| Formula | System | Theory | Remark | Gas-phase electronic part of the Gibbs energy barrier at 25 °C [kJ/mol] | Continuum solvation part of the Gibbs energy barrier at 25 °C [kJ/mol] | Zero-point part of the Gibbs energy barrier at 25 °C [kJ/mol] | Thermal enthalpy part of the Gibbs energy barrier at 25 °C [kJ/mol] | Entropic (-TΔS) part of the Gibbs energy barrier at 25 °C [kJ/mol] |
|---|---|---|---|---|---|---|---|---|
| the aqueous oxidation of the Si-Si bond of SiH(OH)2-SiH3 (a cluster model of silicon) by H2O2 with F⁻ | 3 further explicit waters, etchant at 1 mol/L, its parts already together, multistep oxidation | ωB97M-V/SMD//B3LYP-D4 | this method missed its lab check | -77.8 | 87.4 | 0.1 | -1.9 | 55.2 |
| aq. H2SO5 oxidation of SiH(GeH3)2-GeH3 (Si-Ge bond, SiGe cluster model) | 3 further explicit waters, etchant at 1 mol/L, its parts already together, one-step oxidation | ωB97M-V/SMD//B3LYP-D4 | this method missed its lab check; ωB97M-V's barriers for Ge and SiGe are far above those from measured etch rates | 189.6 | -96.4 | -5.7 | 1.3 | 53.9 |